First-principles data

We ran r²SCAN on bismuth diffusing by the vacancy mechanism in NbC (Fm3̄m) (substitutional on the C site, paired with a C vacancy, chemical potentials limited by the elemental phases or spontaneous vacancy formation, competing compounds neglected) (remark: this method missed its lab check; diffusion in real samples may be far faster) and found that its activation energy of diffusion with equilibrium vacancies (Nb-rich) is 3.37 eV and its activation energy of diffusion with equilibrium vacancies (C-rich) is 3.44 eV.
We ran PBEsol on r²SCAN geometries on antimony diffusing by the vacancy mechanism in Mo (Im3̄m) (substituting for Mo, as a complex with a vacant Mo site) (remark: the same calculation in r2SCAN missed its lab check on differences between solutes) and found that its activation energy of diffusion with equilibrium vacancies is 4.09 eV and its activation energy of diffusion at a fixed vacancy concentration is 1.10 eV.
We ran optB86b-vdW on r²SCAN geometries on yttrium diffusing by the vacancy mechanism in RhSi (Pnma) (substitutional on the Rh site, paired with a Rh vacancy, b < a < c setting, chemical potentials limited by the elemental phases or spontaneous vacancy formation, competing compounds neglected) (remark: the same calculation in r2SCAN missed its lab check; may not be converged with the cell's size; an upper bound; diffusion in real samples may be far faster) and found that its activation energy of diffusion with equilibrium vacancies (Rh-rich) is 3.69 eV and its activation energy of diffusion with equilibrium vacancies (Si-rich) is 2.12 eV.
We ran RPBE on r²SCAN geometries on iridium diffusing by the vacancy mechanism in Ti (P6₃/mmc) (substituting for Ti, as a complex with a vacant Ti site) (remark: the same calculation in r2SCAN missed its lab check on differences between solutes; a lower path may be missing) and found that its activation energy of diffusion with equilibrium vacancies is 2.69 eV and its activation energy of diffusion at a fixed vacancy concentration is 0.60 eV.
We ran optB86b-vdW on r²SCAN geometries on Ag migration by the vacancy mechanism in TiSi (Pnma) (on Si's site, paired with a vacancy of Si, axes b < c < a, rich limits set by the pure elements or spontaneous vacancies, ignoring other compounds) (remark: the same calculation in r2SCAN missed its lab check; an upper bound; diffusion in real samples may be far faster) and found that its activation energy of diffusion with equilibrium vacancies (Ti-rich) is 4.05 eV and its activation energy of diffusion with equilibrium vacancies (Si-rich) is 5.60 eV.
We ran PBEsol on r²SCAN geometries on calcium diffusing by the vacancy mechanism in Ru₂Al₃ (I4/mmm) (substitutional on the Ru site, paired with a Ru vacancy, chemical potentials limited by the elemental phases or spontaneous vacancy formation, competing compounds neglected) (remark: the same calculation in r2SCAN missed its lab check; diffusion in real samples may be far faster) and found that its activation energy of diffusion with equilibrium vacancies (Ru-rich) is 4.78 eV and its activation energy of diffusion with equilibrium vacancies (Al-rich) is 3.10 eV.
We ran optB86b-vdW on r²SCAN geometries on bismuth diffusing by the vacancy mechanism in TiN (Fm3̄m) (substitutional on the N site, paired with a N vacancy, chemical potentials limited by the elemental phases or spontaneous vacancy formation, competing compounds neglected) (remark: the same calculation in r2SCAN missed its lab check; diffusion in real samples may be far faster) and found that its activation energy of diffusion with equilibrium vacancies (Ti-rich) is 2.66 eV and its activation energy of diffusion with equilibrium vacancies (N-rich) is 5.18 eV.
When Mn migration by the vacancy mechanism in TaN (P-62m) (on Ta's site, paired with a vacancy of Ta, rich limits set by the pure elements or spontaneous vacancies, ignoring other compounds) is calculated with RPBE on r²SCAN geometries (remark: the same calculation in r2SCAN missed its lab check; may not be converged with the cell's size; diffusion in real samples may be far faster), the activation energy of diffusion with equilibrium vacancies (Ta-rich) is 6.34 eV and the activation energy of diffusion with equilibrium vacancies (N-rich) is 4.37 eV.
We ran RPBE on r²SCAN geometries on yttrium diffusing by the vacancy mechanism in MoN (Pnma) (substituting for Mo, with an Mo vacancy partner, cell setting b < c < a, rich conditions bounded by the elemental phases or by spontaneous vacancy formation, other compounds neglected) (remark: the same calculation in r2SCAN missed its lab check; the perfect host can distort, which makes this less sure; a structure wasn't relaxed in its final electronic state; diffusion in real samples may be far faster) and found that its activation energy of diffusion with equilibrium vacancies (Mo-rich) is 2.93 eV and its activation energy of diffusion with equilibrium vacancies (N-rich) is 2.49 eV.
We ran PBEsol on r²SCAN geometries on lanthanum diffusing by the vacancy mechanism in IrO₂ (P4₂/mnm) (substitutional on the Ir site, paired with an Ir vacancy, chemical potentials limited by the elemental phases or spontaneous vacancy formation, competing compounds neglected) (remark: the same calculation in r2SCAN missed its lab check; a structure wasn't relaxed in its final electronic state; diffusion in real samples may be far faster) and found that its activation energy of diffusion with equilibrium vacancies (Ir-rich) is 6.46 eV and its activation energy of diffusion with equilibrium vacancies (O-rich) is 3.81 eV.
We ran RPBE on r²SCAN geometries on sodium diffusing by the vacancy mechanism in HfB₂ (P6/mmm) (substitutional on the Hf site, paired with a Hf vacancy, chemical potentials limited by the elemental phases or spontaneous vacancy formation, competing compounds neglected) (remark: the same calculation in r2SCAN missed its lab check; may not be converged with the cell's size; diffusion in real samples may be far faster) and found that its activation energy of diffusion with equilibrium vacancies (Hf-rich) is 10.08 eV and its activation energy of diffusion with equilibrium vacancies (B-rich) is 7.14 eV.
We ran RPBE on r²SCAN geometries on hafnium diffusing by the vacancy mechanism in ZrB₂ (P6/mmm) (substitutional on the Zr site, paired with a Zr vacancy, chemical potentials limited by the elemental phases or spontaneous vacancy formation, competing compounds neglected) (remark: the same calculation in r2SCAN missed its lab check; may not be converged with the cell's size; diffusion in real samples may be far faster) and found that its activation energy of diffusion with equilibrium vacancies (Zr-rich) is 10.98 eV and its activation energy of diffusion with equilibrium vacancies (B-rich) is 7.99 eV.
We ran r²SCAN on iron diffusing by the vacancy mechanism in Os (P6₃/mmc) (substituting for Os, as a complex with a vacant Os site) (remark: this method missed its lab check on differences between solutes) and found that its activation energy of diffusion with equilibrium vacancies is 6.04 eV and its activation energy of diffusion at a fixed vacancy concentration is 2.76 eV.
When Y migration by the vacancy mechanism in Ti2AlN (P63/mmc) (on Al's site, paired with a vacancy of Al) is calculated with RPBE on r²SCAN geometries (remark: the same calculation in r2SCAN missed its lab check; an upper bound; diffusion in real samples may be far faster), the activation energy of diffusion with equilibrium vacancies (against bulk Al) is 3.31 eV.
When hafnium diffusing by the vacancy mechanism in NiAl (Pm3̄m) (solute Hf substituted for Ni plus an Ni vacancy as the starting pair, whose minimum-energy configuration has Hf on the Al site, rich conditions bounded by the pure elements or by vacancies forming spontaneously, ignoring competing phases) is calculated with PBEsol on r²SCAN geometries (remark: the same calculation in r2SCAN missed its lab check; an upper bound; diffusion in real samples may be far faster), the activation energy of diffusion with equilibrium vacancies (Ni-rich) is 3.38 eV and the activation energy of diffusion with equilibrium vacancies (Al-rich) is 2.26 eV.
When niobium diffusing by the vacancy mechanism in Ti₅Si₃ (P6₃/mcm) (substitutional on the Ti site, paired with a Ti vacancy, chemical potentials limited by the elemental phases or spontaneous vacancy formation, competing compounds neglected) is calculated with optB86b-vdW on r²SCAN geometries (remark: the same calculation in r2SCAN missed its lab check; diffusion in real samples may be far faster), the activation energy of diffusion with equilibrium vacancies (Ti-rich) is 5.81 eV and the activation energy of diffusion with equilibrium vacancies (Si-rich) is 4.57 eV.
When indium diffusing by the vacancy mechanism in RuAl (Pm3̄m) (substitutional on the Ru site, paired with a Ru vacancy, chemical potentials limited by the elemental phases or spontaneous vacancy formation, competing compounds neglected) is calculated with optB86b-vdW on r²SCAN geometries (remark: the same calculation in r2SCAN missed its lab check; an upper bound; diffusion in real samples may be far faster), the activation energy of diffusion with equilibrium vacancies (Ru-rich) is 3.83 eV and the activation energy of diffusion with equilibrium vacancies (Al-rich) is 2.57 eV.
We ran PBEsol on r²SCAN geometries on gold diffusing by the vacancy mechanism in NbN (P6̄m2) (substitutional on the Nb site, paired with a Nb vacancy, chemical potentials limited by the elemental phases or spontaneous vacancy formation, competing compounds neglected) (remark: the same calculation in r2SCAN missed its lab check; diffusion in real samples may be far faster) and found that its activation energy of diffusion with equilibrium vacancies (Nb-rich) is 5.89 eV and its activation energy of diffusion with equilibrium vacancies (N-rich) is 3.22 eV.
When lanthanum diffusing by the vacancy mechanism in Al (Fm3̄m) (substituting for Al, as a complex with a vacant Al site) is calculated with r²SCAN (remark: this method missed its lab check on differences between solutes), the activation energy of diffusion with equilibrium vacancies is 0.84 eV and the activation energy of diffusion at a fixed vacancy concentration is 0.10 eV.
When La migration by the vacancy mechanism in Ta (Im-3m) (on Ta's site, paired with a vacancy of Ta) is calculated with RPBE on r²SCAN geometries (remark: the same calculation in r2SCAN missed its lab check on differences between solutes), the activation energy of diffusion with equilibrium vacancies is 3.00 eV and the activation energy of diffusion at a fixed vacancy concentration is 0.05 eV.
We ran r²SCAN on niobium diffusing by the vacancy mechanism in VN (P6̄m2) (substitutional on the V site, paired with a V vacancy, chemical potentials limited by the elemental phases or spontaneous vacancy formation, competing compounds neglected) (remark: this method missed its lab check; diffusion in real samples may be far faster) and found that its activation energy of diffusion with equilibrium vacancies (V-rich) is 6.92 eV and its activation energy of diffusion with equilibrium vacancies (N-rich) is 4.21 eV.
We ran RPBE on r²SCAN geometries on silver diffusing by the vacancy mechanism in Ta₂AlC (P6₃/mmc) (substituting for Al, as a complex with a vacant Al site) (remark: the same calculation in r2SCAN missed its lab check; diffusion in real samples may be far faster) and found that its activation energy of diffusion with equilibrium vacancies (against bulk Al) is 3.45 eV.
When lanthanum diffusing by the vacancy mechanism in RuSi (Pm3̄m) (substitutional on the Ru site, paired with a Ru vacancy, chemical potentials limited by the elemental phases or spontaneous vacancy formation, competing compounds neglected) is calculated with optB86b-vdW on r²SCAN geometries (remark: the same calculation in r2SCAN missed its lab check; an upper bound; diffusion in real samples may be far faster), the activation energy of diffusion with equilibrium vacancies (Ru-rich) is 3.48 eV and the activation energy of diffusion with equilibrium vacancies (Si-rich) is 2.88 eV.
When tin diffusing by the vacancy mechanism in HfN (Fm3̄m) (substitutional on the N site, paired with a N vacancy, chemical potentials limited by the elemental phases or spontaneous vacancy formation, competing compounds neglected) is calculated with RPBE on r²SCAN geometries (remark: the same calculation in r2SCAN missed its lab check; diffusion in real samples may be far faster), the activation energy of diffusion with equilibrium vacancies (Hf-rich) is 2.48 eV and the activation energy of diffusion with equilibrium vacancies (N-rich) is 3.25 eV.